Simulation summary

r2SCAN meta-GGA run on Ag5Si (Amm2) finished: density = 9.283 g/cm3, average nearest-neighbor distance = 2.853 Å, a = 4.669 Å, unit-cell edge length b = 2.888 Å, lattice constant c = 15.06 Å, mean bond length between the Ag site and its 12 nearest neighbours = 2.885 Å
MACE-MPA-0 (machine-learned potential) run on LaMgPO (R-3m) finished: ΔH_f = -2.1 eV/atom
rev-vdW-DF2 run on SnGeSe4 (C2/m), on the lattice of SnPtSe4 finished: N(E) within ~0.2 eV of E_F = 0.401 states/eV per atom
r²SCAN+D3(BJ) run on 1T-TiSe2 (P-3m1), -0.75% uniaxial strain along [1-100] finished: N(E) within ~0.2 eV of E_F = 0.225 states/eV per atom, mean carrier speed at the Fermi energy = 3.355 10⁵ m/s, strain energy E_s = 0.529 meV/atom, longitudinal stress in uniaxial tension (+) or compression (−) = -0.869 GPa
DFT-LDA run on HfZr5GaSb2 (Amm2), -3% biaxial strain in the (001) plane, other dimensions held finished: N(E) within ~0.2 eV of E_F = 0.327 states/eV per atom
mBEEF run on HfSn2PtSe8 (P3m1) finished: hole effective mass (harmonic mean over directions) = 1.481 m_0
PBEsol+U+SOC run on CaSnCl6 (R-3), on the lattice of CaTiCl6 finished: calculated energy band gap = 2.9 eV
HSE06 hybrid DFT run on Rb2FeF5 (P4/mmm), -1.5% uniaxial strain along [001] (remark: doubtful: two programs disagree under PBEsol) finished: calculated energy band gap = 4.8 eV